Simulation summary

At the r²SCAN+D4 level, Sr2NF (Fd-3m) shows a volume of 19 Å³ per atom.